Si vacancy close to the SiO₂/strained Si₀.₇₅Ge₀.₂₅(001) interface (in-plane lattice constant of Si), 5.0 Å into the Si0.75Ge0.25 from interface 1, at a site bonded to 1 Ge + 3 Si; TASK (remark: one site in one model; a nearby site is lower; a lower state of another sort isn't counted; not converged with the cell's size; the same calculation in HSE06 missed its lab check); transition level above valence band of Si0.75Ge0.25 (0/-1): 0.07 eV
W on Si's site near the interface of pseudomorphic Si0.75Ge0.25 on Si(001), 2.1 Å into the Si0.75Ge0.25 from interface 1, at a site bonded to 4 Si; r²SCAN (remark: one site in one model); transition level above valence band of Si0.75Ge0.25 (0/-1): 0.52 eV